Calculated properties

r2SCAN predicts that Hg8 Mg7 S8 Se8 Tc1 in #160 has a bulk modulus B of 53 GPa.